PBEsol+SOC run on (110)-oriented Ag2BaSe2SiTe2 surface (space group Fmm2), 10.9 Å thick (remark: doubtful: it includes the strain energy of another functional's geometry) finished: γ_surf = 0.25 J/m^2
rev-vdW-DF2 run on Bi2Pd (space group Pa-3), Sn substituting for Bi, 1-in-16 replacement (remark: doubtful: it includes the strain energy of another functional's geometry) finished: ΔE_sub = -0.07 eV